First-principles data

Formula  System  Functional  Remark  Result
germanium-doped Hf₀.₅Zr₀.₅O₂ in the polar Pca2_1 phase, Ge on 6.25% of cation sites  (111) film with εxx = εyy = 0% in the film plane, one Hf₁₅Zr₁₅Ge₂O₆₄ SQS supercell, homogeneous reversal, former spacer layers carrying the polarization afterwards and former polar layers acting as spacers  HSE06 on r2SCAN+rVV10 geometries  not checked against measurements; may be too low, as this method's own top may lie elsewhere; another path to the same state is lower  activation barrier for ferroelectric switching 22.3 meV per formula unit
polar orthorhombic ZrO₂ (space group 29) with cation-site Sc at 6.25% and compensating O vacancies on 1.56% of the O sublattice  (001) film with εxx = εyy = -1% in the film plane, one Zr₃₀Sc₂O₆₃ SQS supercell, homogeneous reversal, former spacer layers carrying the polarization afterwards and former polar layers acting as spacers  DFT (PBEsol)  not checked against measurements  activation barrier for ferroelectric switching 36.2 meV per formula unit; energy of the polarization-reversed state with respect to the starting state, for a fixed dopant arrangement 15.5 meV per formula unit; switched charge density along c divided by two (Ps) 52.7 μC/cm²